| Compound | Space group | Case | Functional | Remark | Result |
|---|---|---|---|---|---|
| ordered Cd₀.₆Hg₀.₄Se₀.₂Te₀.₈ | R3m | (112̄0) face, 6.8 Å slab | GGA-PBEsol | - | specific surface energy 0.2 J/m2 |
| BaZnOS | Pca2₁ | (100) face, 6.2 Å slab | r2SCAN meta-GGA | - | electron affinity χ 1.6 eV |
| MgRh4Zn3 | R-3m | (11-20) surface, 8.5 Å film | GGA-PBEsol | - | vacuum work function 4.7 eV |
| MoRu2 | - | (0001) film, about 13 Å thick, with Co for the outermost Ru | WC | - | calculated E_g 0.0 eV |
| HfRh₂Co intermetallic | P4/mmm | neutral cobalt-on-hafnium antisite, 32-site supercell, all Δμ = 0 relative to the elemental phases | rMS-RPBEl | doubtful: it includes the strain energy of another functional's geometry | E_form 3.3 eV |
| SbAlTe₃ | P2₁/m | - | GGA-PBEsol | without LO-TO splitting | ω_max(Γ) 383 1/cm |
| AgSnBi intermetallic | I4mm | (110) face, 11.9 Å slab | BLYP | - | calculated E_g 0.0 eV |
| FePd₄Co₃Pt intermetallic | Cm | - | GGA-PBEsol | - | density of states within about 0.4 eV of the Fermi energy 1.031 states/eV per atom; spin polarisation of the electronic states near the Fermi level -64.18 %; largest atomic spin magnetic moment 3.075 μ_B; mixing enthalpy with respect to C2/m FePd₄Pt₄ and C2/m FePd₄Co₄ -4.375 meV/atom |
| lithium nickel silicide LiNi₂Si | Fm3̄m | germanium on the silicon site, on 1 of 8 sublattice sites | r2SCAN meta-GGA | - | substitution energy 0.7 eV |
| Pb2Cd6Se5Te3 | P1 | neutral Se vacancy (site 2 of 5), 32-atom cell | GGA-PBEsol | - | calculated largest gap near E_F 1.055 eV; calculated energy gap between occupied and unoccupied states 1.055 eV |
| Ga₄BNP₄ | Cm | (010) face, 5.4 Å slab | WC | - | electron affinity χ 4.9 eV |
| PdAg5 | Cmmm | Au substituting for Pd, 1 in 6 | r2SCAN meta-GGA | doubtful | density of states within about 0.4 eV of the Fermi energy 0.265 states/eV per atom |
| ordered In₀.₅Ga₀.₅S | I4/mcm | neutral sulfur vacancy defect, 32-site supercell, all Δμ = 0 relative to the elemental phases | HSE06 hybrid DFT | doubtful: it includes the strain energy of another functional's geometry | E_form 2.4 eV |
| MnAl₅ intermetallic | P6₃22 | neutral aluminum vacancy defect (site 1 of 3), 36-atom simulation cell | v2-sregTM | - | density of states within about 0.4 eV of the Fermi energy 0.355 states/eV per atom; spin polarisation of the electronic states near the Fermi level 0.65 %; total spin moment per cell 3.412 μ_B; largest atomic spin magnetic moment 1.029 μ_B |
| MgYPdAu intermetallic | F4̄3m | - | rMS-RPBEl | doubtful: it includes the strain energy of another functional's geometry | formation energy from the elements -0.8 eV/atom |
| Ir2Co3 | I4/mmm | Pd substituting for Ir, 1 in 10 | HSE06 hybrid DFT | - | largest atomic spin magnetic moment 2.240 μ_B |
| Mg2Ir3Zn3 | Amm2 | - | r2SCAN meta-GGA | - | formation energy from the elements -0.3 eV/atom |
| sodium thallium chromium chloride NaTl₂CrCl₆ | P3̄m1 | - | MACE-MPA-0 (machine-learned potential) | - | elastic modulus C11 15.19 GPa; elastic modulus C12 6.51 GPa; elastic modulus C13 -2.38 GPa; elastic modulus C33 12.61 GPa; elastic modulus C44 0.00 GPa |
| PdBi2MnO6 | R3 | - | MS-B86bl | not the ground state; doubtful: the moment doesn't fit the electron count, so bands are partly filled on this k-mesh | largest atomic spin magnetic moment 2.872 μ_B |
| rubidium gallium hydride RbGaH₂ | Pnma | - | GW (G0W0@PBEsol) | - | calculated largest gap near E_F 2.463 eV; calculated energy gap between occupied and unoccupied states 2.463 eV |
| PdAuIn₄ intermetallic | P4/mmm | - | vdW-DF3-opt2 | doubtful: it includes the strain energy of another functional's geometry | formation energy from the elements -0.3 eV/atom |
| Pt₄NiCu₅ intermetallic | - | slab model of the (100) surface, with a thickness of about 13 Å, orientation given in the ordered crystal's own axes | HSE06 hybrid DFT | - | net spin moment 0.2 μB/atom |
| BiN9 | P-1 | C substituting for N (site 1 of 9), 1 in 36 | HSE06+D3(BJ) | doubtful | calculated largest gap near E_F 1.718 eV |
| Sr2TiOsO6 | Fm-3m | neutral Os vacancy, 40-atom cell | r2SCAN meta-GGA | - | mean outward relaxation of the nearest neighbours around the defect 0.123 angstrom; largest atomic shift in the host crystal 0.264 angstrom |